orthorhombic NbSi$_{4}$TiZr$_{2}$ (Pmmm) was studied in optB86b-vdW, where its mean density of states in a window of roughly ±0.2 eV centred on E$_{F}$ equals 0.527 states/eV per atom.

CuPb4P3 (P-6m2) (at 1 GPa) was studied in revTPSS, where its mean density of states in a window of roughly ±0.2 eV centred on E$_{F}$ equals 0.561 states/eV per atom.